Calculated properties

[r2SCAN] SrNb7O9 [#123]: volume-normalised absorption cross-section of a small spherical particle in water over 400–700 nm = 19 μm²/μm³, volume-normalised absorption cross-section of a small spherical particle in water over 700–1350 nm = 6.3 μm²/μm³